Computed values

compound  space group  method  remark  result  lab value
WNi2O6  P-1  r2SCAN+U  -  volumetric mass density 6.84 g/cm3; energy relative to competing phases 107 meV per atom; density of states at the Fermi level 0.14 per eV per atom  -
PbSi6  R-3  r2SCAN meta-GGA  -  atomic volume 22.2 Å^3/atom  -
InAlSn3N4  P1  r2SCAN meta-GGA  -  E_form -0.28 eV/atom  -
Bi3Ru  Pnma  r2SCAN+rVV10  -  volumetric mass density 11.06 g/cm3; E_coh 3.53 eV/atom; density of states at the Fermi level 0.418 per eV per atom  -
Hf6MnBi2  P-62m  r2SCAN meta-GGA  -  volumetric mass density 13.08 g/cm3; E_coh 5.31 eV/atom; density of states at the Fermi level 0.386 per eV per atom  -
(212)-oriented RuFeMn2 surface  P4/mmm  r2SCAN meta-GGA  -  surface energy 2.27 J m-2  -
CaNi5  P6/mmm  r2SCAN meta-GGA  -  modulus of rigidity (G) 71 GPa; E 183 GPa  -
VCu2O5  Pnnm  r2SCAN+U  -  E_form -1.34 eV/atom  -
RuNa2F6  P42/mnm  HSE06 hybrid DFT  -  calculated electronic band gap 2.66 eV  -
aluminium orthophosphate  P42/mmc  r2SCAN meta-GGA  -  E_form -2.54 eV/atom  AlPO4 (phase not stated): formation enthalpy = -1733.8 kJ/mol (single crystal, 298 K)
(30-32)-oriented AuPtHo surface  P-62m  r2SCAN meta-GGA  -  WF 3.81 eV  -
pyrite iridium(IV) oxide  -  r2SCAN meta-GGA  -  volumetric mass density 12.78 g/cm3; energy relative to competing phases 82 meV per atom; E_coh 5.14 eV/atom; density of states at the Fermi level 0.48 per eV per atom  IrO2 (tetragonal, P42/mnm): density = 11.7 g/cm³ (298 K), cohesive energy = 4.6736 eV per atom (0 K)
Sn2TiAs4  I4/mmm  r2SCAN+rVV10  -  volumetric mass density 6.17 g/cm3; energy relative to competing phases 285 meV per atom; E_coh 3.52 eV/atom; density of states at the Fermi level 0.49 per eV per atom  -
Ag2Bi2O3  P21/c  r2SCAN+rVV10  -  volumetric mass density 9.23 g/cm3; energy relative to competing phases 81 meV per atom; E_coh 3.73 eV/atom; density of states at the Fermi level 0.10 per eV per atom  -
SnZnCs2  Cmcm  DD-r2SCANH with spin-orbit coupling  -  calculated electronic band gap 1.31 eV  -
YCr2Mo5O12  R3  r2SCAN+U  the magnetic order is undecided  largest local moment 2.43 μB; net magnetization 0.00 T; energy by which FM order is favored over the best competing order -151 meV per magnetic atom  -
In2MoO6  P2/c  r2SCAN meta-GGA  -  calculated electronic band gap 2.63 eV  -
Cs4Mn3AsF15  Cmcm  r2SCAN+U  -  calculated min. direct gap 3.54 eV  -
AuSbO  P21/m  r2SCAN+rVV10  -  atomic volume 19.0 Å^3/atom  -
Ni3Nb2P4  Pnma  r2SCAN meta-GGA  -  E_form -0.80 eV/atom  -
Sn3SbAs  P63/mmc  r2SCAN+rVV10  -  atomic volume 28.5 Å^3/atom  -
(010)-oriented MoWS4 surface  Pmm2  r2SCAN+rVV10  -  ionization potential (IP) 5.83 eV  -
Mg3O2S  C2/m  r2SCAN+rVV10  -  E_form -2.51 eV/atom  -
(10-10)-oriented Ir3Fe surface  P63/mmc  r2SCAN meta-GGA  -  WF 5.05 eV  -